{"compound": "Sn_In defect near the interface between amorphous Al2O3 and the amorphous In3GaZn2O8 beneath it", "system": "at a depth of 6.6 Å in amorphous In3GaZn2O8 from interface 1", "method": "HISS", "remark": "one site in one model; shallow levels aren't counted", "charge state stable throughout the band gap of amorphous In3GaZn2O8 [e]": 1}
{"compound": "O vacancy in the vicinity of the a-In3GaZn2O8/a-HfO2 interface", "system": "d = 3.4 Å from interface 2 into a-HfO2, local coordination 4 × Hf", "method": "DFT (r2SCAN)", "remark": "one site in one model; shallow levels aren't counted; a lower structure may be missing", "charge state stable throughout the band gap of amorphous In3GaZn2O8 [e]": 2}